Relaxed structures from a DFT study of Se on C's site at the intrinsic stacking fault on (111) in C (Fd-3m)

They can include metastable forms, forms that only their symmetry keeps from distorting, and reference structures, such as a clean host or a free molecule. Many lattices were held, and may come from another functional. Learned potentials proposed many of the starting structures, and made any amorphous part.

A periodic cell with the fault and a point defect at one site (263 C and 1 Se atoms), relaxed in r2SCAN:
264
Lattice="7.5537 -4.3611 0 0 8.7223 0 0 0 22.6721" pbc="T T T"
C 3.782 -2.179 1.508
C 6.3 -2.178 1.508
C 0.006 0.002 1.508
C 2.523 0.002 1.508
C 5.041 0.002 1.508
C 1.264 2.182 1.508
C 3.783 2.183 1.508
C 6.301 2.183 1.508
C 0.005 4.363 1.508
C 2.523 4.363 1.508
C 5.042 4.363 1.508
C 1.264 6.543 1.508
C 5.042 -2.905 2.02
C 1.265 -0.725 2.02
C 3.783 -0.724 2.019
C 6.3 -0.724 2.02
C 0.006 1.456 2.02
C 2.524 1.456 2.02
C 5.043 1.456 2.02
C 1.265 3.637 2.019
C 3.784 3.637 2.02
C 6.302 3.637 2.019
C 0.006 5.817 2.02
C 2.524 5.817 2.02
C 5.045 -2.903 3.559
C 1.269 -0.723 3.558
C 3.786 -0.722 3.556
C 6.303 -0.722 3.558
C 0.009 1.458 3.558
C 2.528 1.459 3.557
C 5.047 1.459 3.557
C 1.268 3.639 3.556
C 3.788 3.64 3.557
C 6.306 3.64 3.556
C 0.009 5.819 3.558
C 2.528 5.818 3.558
C 6.305 -3.629 4.07
C 2.529 -1.45 4.069
C 5.044 -1.448 4.07
C 1.269 0.732 4.07
C 3.789 0.732 4.067
C 6.305 0.732 4.072
C 0.009 2.913 4.069
C 2.53 2.914 4.067
C 5.051 2.915 4.067
C 1.269 5.091 4.07
C 3.788 5.093 4.072
C 0.011 7.273 4.07
C 6.307 -3.626 5.609
C 2.532 -1.45 5.606
C 5.046 -1.445 5.607
C 1.273 0.734 5.607
C 3.795 0.736 5.602
C 6.308 0.735 5.613
C 0.011 2.916 5.606
C 2.535 2.917 5.602
C 5.056 2.918 5.603
C 1.272 5.092 5.607
C 3.791 5.095 5.613
C 0.014 7.274 5.608
C 3.79 -2.174 6.124
C 6.302 -2.169 6.116
C 0.012 0.006 6.12
C 2.537 0.006 6.112
C 5.05 0.008 6.123
C 1.274 2.193 6.112
C 3.804 2.195 6.105
C 6.311 2.19 6.126
C 0.013 4.368 6.124
C 2.533 4.368 6.123
C 5.052 4.369 6.126
C 1.273 6.542 6.116
C 6.301 -2.165 7.649
C 2.545 0.008 7.642
C 1.28 2.199 7.642
C 3.813 2.201 7.631
C 1.276 6.538 7.649
C 3.792 -2.174 7.667
C 0.014 0.007 7.656
C 5.052 0.01 7.666
C 6.315 2.191 7.672
C 0.013 4.37 7.667
C 2.535 4.368 7.666
C 5.055 4.372 7.672
C 1.281 -0.739 8.142
C 0.001 1.478 8.142
C 2.573 1.485 8.118
C 5.051 -2.897 8.183
C 3.793 -0.72 8.178
C 6.306 -0.716 8.179
C 5.056 1.466 8.177
C 1.273 3.644 8.178
C 3.798 3.645 8.177
C 6.315 3.645 8.193
C 0.017 5.821 8.183
C 2.533 5.818 8.179
C 2.586 1.492 9.627
C 5.051 -2.895 9.729
C 1.296 -0.732 9.657
C 3.791 -0.723 9.727
C 6.301 -0.715 9.726
C 0.015 1.488 9.657
C 5.054 1.464 9.725
C 1.27 3.644 9.727
C 3.795 3.644 9.725
C 0.018 5.821 9.729
C 2.532 5.814 9.726
C 6.316 3.646 9.751
C 1.354 0.781 9.935
C 2.535 -1.461 10.242
C 3.794 0.736 10.231
C 6.303 0.738 10.248
C 0.002 2.925 10.242
C 2.535 2.917 10.231
C 3.791 5.089 10.248
C 6.322 -3.62 10.267
C 5.042 -1.446 10.25
C 5.051 2.916 10.255
C 1.269 5.089 10.25
C 0.026 7.284 10.267
Se 1.006 0.58 11.689
C 5.013 -1.448 11.824
C 7.496 -1.389 11.84
C 3.775 0.73 11.814
C 6.265 0.73 11.821
C 2.52 2.904 11.814
C 5.038 2.908 11.826
C 1.253 5.064 11.824
C 3.766 5.06 11.821
C 2.545 7.185 11.84
C 7.553 2.823 11.855
C 6.222 5.128 11.855
C 3.765 -0.737 12.349
C 6.25 -0.684 12.345
C 5.032 1.46 12.342
C 1.245 3.628 12.349
C 3.781 3.628 12.342
C 2.533 5.754 12.345
C 7.524 1.396 12.357
C 2.581 1.49 12.374
C 6.298 3.636 12.368
C 4.971 5.817 12.357
C 7.299 -2.71 12.491
C 1.303 7.675 12.491
C 3.765 -0.733 13.921
C 6.272 -0.717 13.922
C 7.535 1.428 13.924
C 2.514 1.451 13.92
C 5.026 1.452 13.915
C 1.248 3.626 13.921
C 3.771 3.626 13.915
C 6.289 3.63 13.928
C 2.516 5.789 13.923
C 5.005 5.811 13.924
C 7.491 -2.87 13.963
C 1.26 7.921 13.963
C 5.02 -1.457 14.439
C 1.239 0.715 14.428
C 3.768 0.721 14.438
C 6.276 0.722 14.445
C 2.509 2.901 14.438
C 5.026 2.901 14.438
C 1.248 5.075 14.439
C 3.764 5.073 14.445
C 7.533 -1.438 14.465
C 7.537 2.882 14.461
C 6.264 5.085 14.461
C 2.522 7.242 14.465
C 5.026 -1.458 15.981
C 7.542 -1.446 15.991
C 1.247 0.72 15.971
C 3.768 0.721 15.977
C 6.282 0.723 15.983
C 2.509 2.902 15.977
C 5.026 2.901 15.98
C 7.54 2.895 15.988
C 1.25 5.081 15.981
C 3.767 5.078 15.983
C 6.277 5.081 15.988
C 2.519 7.254 15.991
C 6.284 -2.183 16.497
C 2.51 -0.007 16.489
C 5.026 -0.005 16.494
C 7.544 0 16.5
C 1.25 2.177 16.489
C 3.768 2.175 16.491
C 6.283 2.173 16.499
C 2.509 4.354 16.494
C 5.024 4.354 16.499
C 7.543 4.354 16.491
C 1.253 6.533 16.497
C 3.772 6.532 16.5
C 6.288 -2.184 18.033
C 2.512 -0.004 18.029
C 5.029 -0.004 18.032
C 7.547 -0.001 18.035
C 1.253 2.176 18.029
C 3.771 2.176 18.03
C 6.287 2.176 18.034
C 2.512 4.356 18.032
C 5.029 4.356 18.034
C 7.548 4.357 18.03
C 1.254 6.536 18.033
C 3.773 6.536 18.035
C 7.549 -2.911 18.542
C 3.772 -0.731 18.544
C 6.289 -0.73 18.545
C 2.513 1.45 18.542
C 5.03 1.45 18.545
C 7.548 1.451 18.547
C 1.254 3.631 18.544
C 3.771 3.63 18.545
C 6.289 3.63 18.545
C 2.513 5.81 18.545
C 5.031 5.811 18.547
C 1.254 7.992 18.542
C 7.552 -2.91 20.081
C 3.774 -0.729 20.081
C 6.292 -0.729 20.082
C 2.516 1.451 20.081
C 5.033 1.451 20.082
C 7.551 1.452 20.083
C 1.256 3.632 20.081
C 3.774 3.631 20.082
C 6.293 3.632 20.082
C 2.516 5.812 20.082
C 5.034 5.812 20.083
C 1.257 7.993 20.081
C 5.034 -1.456 20.594
C 7.552 -1.456 20.593
C 1.258 0.725 20.592
C 3.775 0.725 20.593
C 6.293 0.725 20.594
C 2.516 2.905 20.593
C 5.034 2.906 20.593
C 7.553 2.906 20.594
C 1.257 5.086 20.594
C 3.775 5.086 20.594
C 6.294 5.086 20.594
C 2.516 7.267 20.593
C 6.297 -3.634 22.131
C 2.519 -1.454 22.13
C 5.037 -1.454 22.131
C 1.26 0.727 22.13
C 3.778 0.727 22.131
C 6.296 0.727 22.131
C 0.001 2.907 22.13
C 2.519 2.907 22.131
C 5.037 2.907 22.131
C 1.26 5.087 22.131
C 3.778 5.087 22.131
C 0.002 7.269 22.131
C 3.779 -2.181 22.643
C 6.297 -2.18 22.643
C 0.003 0 22.643
C 2.52 0 22.642
C 5.038 0 22.643
C 1.261 2.181 22.642
C 3.779 2.181 22.643
C 6.297 2.181 22.643
C 0.002 4.361 22.642
C 2.52 4.361 22.643
C 5.038 4.361 22.643
C 1.261 6.542 22.643

A periodic cell with the fault and a point defect at one site (263 C and 1 Se atoms), relaxed in r2SCAN:
264
Lattice="7.5537 -4.3611 0 0 8.7223 0 0 0 22.6721" pbc="T T T"
C 3.777 -2.181 1.511
C 6.295 -2.181 1.511
C 2.518 -0.001 1.511
C 5.036 -0.001 1.511
C 1.259 2.179 1.511
C 3.777 2.18 1.511
C 6.295 2.18 1.511
C 0 4.36 1.511
C 2.518 4.36 1.511
C 5.036 4.36 1.511
C 1.259 6.54 1.511
C 0 8.721 1.511
C 3.776 -0.728 2.023
C 6.294 -0.728 2.024
C 0 1.453 2.024
C 2.518 1.453 2.024
C 5.036 1.453 2.024
C 1.259 3.633 2.023
C 3.777 3.633 2.024
C 6.295 3.633 2.023
C 0 5.813 2.024
C 2.518 5.813 2.024
C 5.035 5.814 2.024
C 1.259 7.994 2.024
C 7.552 -2.909 3.563
C 3.775 -0.728 3.562
C 6.293 -0.728 3.563
C 2.517 1.452 3.563
C 5.035 1.453 3.563
C 7.553 1.451 3.563
C 1.258 3.632 3.562
C 3.776 3.633 3.563
C 6.294 3.633 3.562
C 2.517 5.813 3.563
C 5.034 5.814 3.563
C 1.258 7.994 3.563
C 5.033 -1.454 4.075
C 7.552 -1.455 4.075
C 1.258 0.725 4.076
C 3.776 0.726 4.076
C 6.293 0.725 4.077
C 2.517 2.906 4.076
C 5.035 2.907 4.076
C 7.552 2.905 4.075
C 1.258 5.084 4.075
C 3.775 5.087 4.077
C 6.292 5.087 4.075
C 2.517 7.266 4.075
C 5.03 -1.454 5.613
C 7.55 -1.455 5.613
C 1.256 0.725 5.615
C 3.776 0.726 5.615
C 6.292 0.724 5.618
C 2.517 2.906 5.615
C 5.035 2.906 5.614
C 7.551 2.903 5.613
C 1.257 5.082 5.613
C 3.774 5.086 5.618
C 6.29 5.087 5.613
C 2.516 7.265 5.613
C 6.286 -2.179 6.121
C 2.517 -0.004 6.126
C 5.032 -0.001 6.131
C 7.551 -0.004 6.13
C 1.256 2.181 6.126
C 3.778 2.181 6.125
C 6.292 2.178 6.13
C 2.516 4.358 6.131
C 5.033 4.359 6.13
C 7.548 4.357 6.123
C 1.256 6.532 6.121
C 3.773 6.541 6.13
C 6.28 -2.178 7.654
C 2.518 -0.006 7.663
C 5.032 -0.001 7.675
C 7.55 -0.005 7.673
C 1.255 2.182 7.663
C 3.781 2.182 7.662
C 6.292 2.177 7.672
C 2.516 4.357 7.675
C 5.032 4.36 7.672
C 7.544 4.355 7.657
C 1.255 6.526 7.654
C 3.771 6.54 7.673
C 7.529 -2.9 8.153
C 3.773 -0.728 8.191
C 6.288 -0.729 8.185
C 7.551 1.445 8.183
C 2.527 1.458 8.162
C 5.034 1.453 8.188
C 1.257 3.63 8.191
C 3.776 3.632 8.188
C 6.291 3.631 8.185
C 2.514 5.809 8.185
C 5.028 5.815 8.183
C 1.254 7.969 8.153
C 7.517 -2.903 9.675
C 3.773 -0.724 9.741
C 6.288 -0.729 9.729
C 7.55 1.441 9.725
C 2.525 1.457 9.688
C 5.033 1.455 9.733
C 1.26 3.628 9.741
C 3.777 3.63 9.733
C 6.288 3.63 9.73
C 2.513 5.809 9.729
C 5.024 5.817 9.725
C 1.245 7.961 9.675
C 1.215 0.7 10.027
C 7.544 -1.455 10.248
C 7.546 2.888 10.242
C 6.275 5.09 10.242
C 2.513 7.26 10.248
C 5.028 -1.451 10.255
C 3.775 0.733 10.261
C 6.297 0.72 10.251
C 2.524 2.902 10.261
C 5.04 2.909 10.254
C 1.258 5.079 10.255
C 3.773 5.092 10.251
C 5.025 -1.439 11.826
C 7.516 -1.427 11.828
C 6.326 0.718 11.818
Se 1.311 0.756 11.83
C 3.865 0.762 11.848
C 7.532 2.842 11.82
C 5.062 2.922 11.822
C 2.594 2.965 11.848
C 1.267 5.07 11.826
C 3.786 5.119 11.818
C 6.228 5.101 11.82
C 2.523 7.222 11.828
C 4.998 -2.885 12.345
C 6.278 -0.704 12.346
C 5.11 1.454 12.347
C 6.296 3.634 12.348
C 3.815 3.698 12.347
C 0.001 5.77 12.345
C 2.53 5.788 12.346
C 7.35 -2.826 12.398
C 3.773 -0.711 12.36
C 1.271 3.622 12.359
C 1.228 7.777 12.398
C 3.016 1.74 12.565
C 5.024 -2.895 13.919
C 7.511 -2.899 13.941
C 3.778 -0.718 13.923
C 6.295 -0.719 13.919
C 5.077 1.452 13.921
C 2.69 1.552 13.912
C 1.268 3.629 13.923
C 6.298 3.636 13.918
C 3.797 3.67 13.921
C 0.006 5.797 13.919
C 2.525 5.81 13.919
C 1.245 7.953 13.941
C 5.037 -1.447 14.436
C 7.553 -1.448 14.443
C 1.229 0.708 14.406
C 6.315 0.725 14.444
C 5.048 2.914 14.433
C 7.548 2.888 14.445
C 1.266 5.084 14.436
C 3.786 5.105 14.444
C 6.276 5.092 14.445
C 2.523 7.264 14.443
C 3.824 0.733 14.463
C 2.548 2.944 14.463
C 2.524 -1.454 15.978
C 5.04 -1.45 15.979
C 1.26 0.727 15.951
C 3.795 0.727 15.985
C 6.305 0.726 15.982
C 0.003 2.911 15.978
C 2.528 2.922 15.985
C 5.043 2.911 15.976
C 1.265 5.089 15.979
C 3.782 5.096 15.982
C 6.292 5.089 15.98
C 0 7.264 15.98
C 3.782 -2.177 16.494
C 6.297 -2.179 16.491
C 0.003 0.001 16.486
C 2.523 0.003 16.479
C 5.046 0.001 16.499
C 1.265 2.182 16.479
C 3.785 2.185 16.494
C 6.299 2.18 16.494
C 0.006 4.363 16.494
C 2.524 4.368 16.499
C 5.038 4.363 16.494
C 1.263 6.542 16.491
C 3.781 -2.178 18.032
C 6.298 -2.179 18.03
C 0.003 0.001 18.027
C 2.52 0.002 18.023
C 5.043 0 18.033
C 1.263 2.18 18.023
C 3.782 2.183 18.03
C 6.298 2.181 18.031
C 0.005 4.362 18.032
C 2.522 4.366 18.033
C 5.039 4.362 18.031
C 1.262 6.543 18.03
C 5.039 -2.906 18.543
C 1.262 -0.725 18.539
C 3.78 -0.725 18.541
C 6.3 -0.727 18.545
C 0.004 1.454 18.539
C 2.521 1.455 18.538
C 5.04 1.455 18.544
C 1.263 3.635 18.541
C 3.78 3.636 18.544
C 6.298 3.635 18.542
C 0.004 5.816 18.543
C 2.521 5.818 18.545
C 5.039 -2.907 20.081
C 1.262 -0.726 20.079
C 3.779 -0.725 20.081
C 6.298 -0.727 20.082
C 0.003 1.454 20.079
C 2.52 1.454 20.079
C 5.039 1.454 20.082
C 1.262 3.634 20.08
C 3.78 3.635 20.082
C 6.297 3.635 20.081
C 0.003 5.815 20.081
C 2.521 5.816 20.082
C 6.298 -3.634 20.593
C 2.52 -1.453 20.593
C 5.038 -1.453 20.593
C 1.262 0.727 20.592
C 3.779 0.727 20.593
C 6.298 0.727 20.594
C 0.003 2.907 20.593
C 2.52 2.907 20.593
C 5.038 2.908 20.594
C 1.262 5.088 20.593
C 3.779 5.089 20.594
C 0.003 7.269 20.593
C 6.296 -3.634 22.132
C 2.519 -1.454 22.132
C 5.037 -1.454 22.132
C 1.26 0.727 22.131
C 3.778 0.727 22.132
C 6.296 0.727 22.132
C 0.002 2.907 22.132
C 2.519 2.907 22.132
C 5.037 2.907 22.132
C 1.26 5.087 22.132
C 3.778 5.088 22.132
C 0.002 7.268 22.132
C 3.778 -2.181 22.644
C 6.296 -2.181 22.644
C 0.001 0 22.644
C 2.519 0 22.644
C 5.037 0 22.644
C 1.26 2.18 22.644
C 3.778 2.18 22.645
C 6.296 2.18 22.644
C 0.001 4.36 22.644
C 2.519 4.361 22.644
C 5.037 4.361 22.644
C 1.26 6.541 22.644

A periodic cell with the fault and a point defect at one site (263 C and 1 Se atoms), relaxed in r2SCAN:
264
Lattice="7.5537 -4.3611 0 0 8.7223 0 0 0 22.6721" pbc="T T T"
C 7.551 -4.359 1.51
C 3.774 -2.178 1.51
C 6.292 -2.178 1.511
C 2.515 0.003 1.51
C 5.033 0.003 1.51
C 7.551 0.002 1.51
C 1.257 2.183 1.51
C 3.775 2.183 1.511
C 6.292 2.183 1.51
C 2.516 4.363 1.51
C 5.033 4.364 1.51
C 1.256 6.544 1.511
C 5.032 -2.904 2.022
C 7.55 -2.905 2.023
C 1.256 -0.724 2.023
C 3.773 -0.723 2.022
C 6.291 -0.724 2.022
C 2.515 1.457 2.023
C 5.033 1.457 2.023
C 7.55 1.456 2.023
C 1.256 3.637 2.022
C 3.774 3.638 2.023
C 6.292 3.637 2.022
C 2.515 5.817 2.023
C 5.028 -2.902 3.56
C 7.547 -2.903 3.56
C 1.253 -0.723 3.561
C 3.769 -0.722 3.559
C 6.287 -0.722 3.56
C 2.512 1.459 3.561
C 5.03 1.458 3.561
C 7.547 1.457 3.561
C 1.253 3.638 3.559
C 3.771 3.639 3.561
C 6.289 3.639 3.559
C 2.512 5.819 3.561
C 6.285 -3.629 4.07
C 2.511 -1.449 4.073
C 5.024 -1.446 4.07
C 7.545 -1.447 4.07
C 1.252 0.732 4.073
C 3.77 0.732 4.073
C 6.287 0.731 4.075
C 2.512 2.913 4.072
C 5.03 2.913 4.072
C 7.546 2.911 4.072
C 1.252 5.091 4.072
C 3.77 5.093 4.075
C 6.28 -3.626 5.605
C 5.019 -1.444 5.606
C 7.54 -1.445 5.605
C 1.248 0.734 5.61
C 3.768 0.734 5.611
C 6.284 0.733 5.615
C 2.51 2.916 5.609
C 5.029 2.915 5.61
C 7.543 2.911 5.609
C 1.249 5.091 5.61
C 3.766 5.095 5.615
C 2.507 7.273 5.611
C 3.764 -2.172 6.129
C 6.271 -2.167 6.108
C 2.509 0.006 6.123
C 5.022 0.008 6.129
C 7.542 0.006 6.126
C 1.247 2.192 6.115
C 3.772 2.191 6.119
C 6.284 2.186 6.127
C 2.508 4.368 6.127
C 5.025 4.369 6.126
C 7.538 4.366 6.115
C 1.248 6.541 6.119
C 6.262 -2.162 7.634
C 1.241 2.198 7.645
C 7.53 4.368 7.645
C 3.76 -2.172 7.675
C 2.508 0.006 7.659
C 5.02 0.01 7.675
C 7.54 0.006 7.669
C 3.774 2.196 7.653
C 6.283 2.186 7.67
C 2.507 4.369 7.67
C 5.023 4.37 7.669
C 1.245 6.537 7.652
C 7.502 -2.877 8.121
C 2.52 1.477 8.145
C 1.24 7.982 8.145
C 5.018 -2.896 8.18
C 3.761 -0.717 8.196
C 6.277 -0.717 8.18
C 5.024 1.463 8.186
C 7.541 1.456 8.183
C 1.248 3.643 8.181
C 3.769 3.644 8.183
C 6.282 3.64 8.181
C 2.504 5.821 8.186
C 7.489 -2.87 9.63
C 5.02 -2.899 9.728
C 6.279 -0.718 9.728
C 2.506 1.486 9.66
C 5.024 1.465 9.732
C 7.543 1.451 9.729
C 1.251 3.643 9.73
C 3.773 3.645 9.729
C 6.283 3.637 9.73
C 2.502 5.82 9.732
C 1.225 7.989 9.66
C 3.759 -0.716 9.754
C 1.166 0.78 9.937
C 6.28 -3.626 10.234
C 7.539 -1.446 10.234
C 2.518 2.923 10.246
C 7.54 2.899 10.246
C 2.495 -1.439 10.27
C 5.024 -1.447 10.258
C 3.752 0.739 10.27
C 6.284 0.727 10.251
C 5.033 2.914 10.254
C 1.252 5.087 10.254
C 3.771 5.097 10.251
Se 1.515 0.579 11.691
C 6.299 -3.632 11.817
C 5.037 -1.455 11.829
C 6.309 0.697 11.824
C 7.53 2.823 11.843
C 0.001 2.902 11.817
C 5.062 2.911 11.827
C 2.579 2.97 11.843
C 1.268 5.063 11.827
C 3.809 5.09 11.824
C 3.853 0.766 11.858
C 2.522 7.183 11.858
C 5.042 -2.903 12.345
C 6.294 -0.735 12.345
C 7.542 1.391 12.348
C 3.825 3.675 12.348
C 7.493 -2.873 12.377
C 3.776 -0.727 12.371
C 5.103 1.455 12.361
C 1.276 3.626 12.352
C 6.31 3.623 12.352
C 2.551 5.756 12.36
C 2.776 1.649 12.495
C 1.219 7.674 12.494
C 5.049 -2.911 13.918
C 3.786 -0.732 13.931
C 6.304 -0.737 13.919
C 0.007 1.45 13.923
C 5.07 1.448 13.928
C 1.273 3.624 13.924
C 3.803 3.643 13.925
C 6.31 3.627 13.924
C 0.005 5.788 13.926
C 2.54 5.788 13.928
C 2.584 1.49 13.966
C 1.261 7.92 13.966
C 6.307 -3.641 14.441
C 5.049 -1.461 14.44
C 1.282 0.713 14.431
C 6.311 0.711 14.448
C 0.012 2.9 14.441
C 5.055 2.903 14.442
C 1.273 5.073 14.442
C 3.799 5.082 14.448
C 3.81 0.723 14.464
C 2.542 2.922 14.468
C -0.001 7.241 14.468
C 2.538 7.242 14.464
C 6.306 -3.641 15.98
C 5.049 -1.461 15.982
C 1.273 0.719 15.974
C 3.797 0.719 15.991
C 6.308 0.716 15.986
C 0.012 2.901 15.98
C 2.532 2.914 15.994
C 5.049 2.902 15.984
C 1.271 5.08 15.984
C 3.793 5.083 15.986
C 0.002 7.253 15.994
C 2.535 7.255 15.991
C 3.792 -2.189 16.501
C 6.307 -2.187 16.493
C 2.532 -0.008 16.494
C 5.051 -0.009 16.502
C 1.271 2.176 16.492
C 3.79 2.177 16.5
C 6.302 2.17 16.503
C 0.012 4.353 16.497
C 2.531 4.36 16.503
C 5.049 4.355 16.497
C 1.269 6.532 16.5
C 0.011 8.715 16.492
C 3.788 -2.186 18.037
C 6.304 -2.186 18.033
C 0.009 -0.004 18.032
C 2.527 -0.005 18.033
C 5.046 -0.006 18.037
C 1.268 2.176 18.032
C 3.786 2.177 18.036
C 6.301 2.174 18.038
C 0.009 4.356 18.035
C 2.527 4.36 18.038
C 5.046 4.357 18.035
C 1.267 6.536 18.036
C 5.045 -2.912 18.547
C 1.267 -0.731 18.545
C 3.785 -0.731 18.547
C 6.304 -0.732 18.548
C 0.008 1.449 18.545
C 2.526 1.45 18.545
C 5.043 1.449 18.549
C 1.267 3.63 18.547
C 3.785 3.631 18.548
C 6.303 3.63 18.547
C 0.007 5.81 18.548
C 2.526 5.812 18.549
C 5.042 -2.91 20.084
C 1.264 -0.729 20.083
C 3.782 -0.729 20.084
C 6.3 -0.73 20.085
C 0.005 1.451 20.083
C 2.523 1.452 20.083
C 5.04 1.451 20.085
C 1.264 3.632 20.084
C 3.782 3.632 20.085
C 6.3 3.632 20.084
C 0.005 5.812 20.085
C 2.523 5.813 20.085
C 6.299 -3.636 20.596
C 2.522 -1.455 20.596
C 5.04 -1.456 20.596
C 1.263 0.725 20.595
C 3.781 0.725 20.596
C 6.299 0.725 20.596
C 0.004 2.905 20.596
C 2.522 2.906 20.596
C 5.04 2.906 20.596
C 1.263 5.086 20.596
C 3.781 5.087 20.596
C 0.004 7.267 20.596
C 6.296 -3.634 22.133
C 2.519 -1.453 22.133
C 5.037 -1.454 22.133
C 1.26 0.727 22.133
C 3.778 0.727 22.133
C 6.296 0.727 22.133
C 0.001 2.907 22.133
C 2.519 2.908 22.133
C 5.037 2.908 22.133
C 1.26 5.088 22.133
C 3.778 5.088 22.133
C 0.002 7.269 22.133
C 3.777 -2.18 22.645
C 6.295 -2.18 22.645
C 0.001 0.001 22.645
C 2.518 0.001 22.645
C 5.036 0.001 22.645
C 1.26 2.181 22.645
C 3.777 2.181 22.645
C 6.295 2.181 22.645
C 0 4.362 22.645
C 2.519 4.362 22.645
C 5.036 4.362 22.645
C 1.259 6.542 22.645
